Crystal  Symmetry  Functional  Result
LaNiB4  I4/mmm  r2SCAN meta-GGA  mean Bader basin volume (La) 18.0 Å³; mean Bader basin volume (Ni) 11.8 Å³; mean Bader basin volume (B) 8.9 Å³
Ti8CN4  R-3m  r2SCAN meta-GGA  reflectance (450 nm) 52 %; reflectance (550 nm) 52 %; reflectance (633 nm) 52 %; reflectance (650 nm) 53 %
Cs1 F6 Pu1 Sn1  P1  r2SCAN meta-GGA  formation energy -3.3 eV/atom
Ag1 Se2 Y1  P-421m  r²SCAN shifted to the HSE06 gap  theoretical onset above band gap 0.53 eV; onset of direct absorption at 10 per μm 3.03 eV; direct absorption at 589 nm 0.0078 per μm; efficiency of an ideal solar cell 0.5 μm thick by direct absorption 11.0 %
F1 Gd1 Se1  P4/nmm  r2SCAN meta-GGA  electrons per atom (filled shells, F 2p) 5.6; band centre from the valence band top (filled shells, F 2p) -6.22 eV
As1 K1 Rh2 Sb1  I4mm  r2SCAN meta-GGA  electrons per atom (filled shells, K 3p) 6.0; band centre from the Fermi level (filled shells, K 3p) -15.44 eV; electrons per atom (filled shells, Rh 4d) 8.3; band centre from the Fermi level (filled shells, Rh 4d) -3.28 eV; electrons per atom (filled shells, Sb 5s) 1.7; band centre from the Fermi level (filled shells, Sb 5s) -10.14 eV
TlVTeO6  P312  r²SCAN shifted to the HSE06 gap  refractive index at 589 nm (across c) 2.46; refractive index at 589 nm (along c) 2.55
La3 Sc1 Y12  P4/mmm  r2SCAN meta-GGA  bulk modulus 37 GPa